Interstitial Cu in C in Fd-3m (charge +1, no free-carrier scattering, 1e20 defects/cm³, 300 K, relaxation-time approximation) was studied in r²SCAN + T-matrix and Boltzmann transport (remark: this method missed its lab check on dopants that give free carriers; may not be converged in the phonon mesh; rough, as a distortion around the defect is nearly unstable), where its phonon frequency at 50% thermal conductivity accumulation equals 11 THz and its phonon mean free path (MFP) at which cumulative κ reaches 50% of the total equals 110 nm.